{"compound": "tetragonal zirconium oxide", "system": "ε_biax = +3% in the (001) plane", "method": "GW (G0W0@PBEsol)", "computed lowest direct band-gap energy E_dir [eV]": 5.055, "experimental value": "ZrO2 (tetragonal, P42/nmc): smallest direct gap = 5.87 eV (film, nanostructure, 5 nm layers in Al2O3 nanolaminate, Al2O3 absorption subtracted, optical transmission and reflection)"}
{"compound": "rutile titania", "system": "under uniaxial strain of -2% in the [100] direction", "method": "GW (G0W0@PBEsol)", "computed lowest direct band-gap energy E_dir [eV]": 3.404, "experimental value": "unstrained TiO2 (rutile, P42/mnm): smallest direct gap = 3.2 eV"}
{"compound": "ordered In₀.₆₂₅Ga₀.₃₇₅Se", "space_group": "P3m1, No. 156", "system": "+3.6% [0001]/[11̄00] shear strain", "method": "HSE06@PBE", "computed lowest direct band-gap energy E_dir [eV]": 1.004}
{"compound": "wurtzite aluminium nitride", "space_group": "P6₃mc, No. 186", "method": "MS2", "computed lowest direct band-gap energy E_dir [eV]": 4.555, "experimental value": "band gap = 6.2 eV (2H, direct)"}
{"compound": "α-CsCl", "space_group": "Pm-3m", "system": "at 0.5 GPa", "method": "HSE06@PBE", "computed lowest direct band-gap energy E_dir [eV]": 6.615, "experimental value": "CsCl (Pm-3m) at ambient pressure: band gap = 8.1 eV"}
{"compound": "HgMgSeTe", "space_group": "R3m, No. 160", "method": "GLLB-SC", "computed lowest direct band-gap energy E_dir [eV]": 1.021}
{"compound": "B1 lead(II) telluride", "system": "ε_biax = -1% in the (110) plane", "method": "GW (G0W0@PBE)", "computed lowest direct band-gap energy E_dir [eV]": 1.115, "experimental value": "unstrained PbTe (rocksalt, Fm-3m): smallest direct gap = 0.32 eV (300 K, direct)"}
{"compound": "palladium ditelluride", "system": "free-standing 2D crystal, -2% in-plane biaxial strain", "method": "r2SCAN meta-GGA", "computed lowest direct band-gap energy E_dir [eV]": 1.514}
{"compound": "BiAgSeTe", "space_group": "R3m, No. 160", "method": "HSE06@PBE", "computed lowest direct band-gap energy E_dir [eV]": 1.322}
{"compound": "zinc-blende ZnO", "method": "WC", "computed lowest direct band-gap energy E_dir [eV]": 0.820, "experimental value": "band gap = 3.27 eV (zinc blende)"}
{"compound": "Al3GaAs4", "space_group": "P-43m", "system": "+1.5% biaxial strain in the (111) plane", "method": "HSE06 hybrid DFT", "computed lowest direct band-gap energy E_dir [eV]": 1.739, "experimental value": "unstrained Ga0.25Al0.75As (alloy, F-43m): smallest direct gap = 2.42 eV (300 K, Schottky barrier photoresponse)"}
{"compound": "Pb3SO6", "space_group": "P21/m", "method": "mBJ", "computed lowest direct band-gap energy E_dir [eV]": 3.679}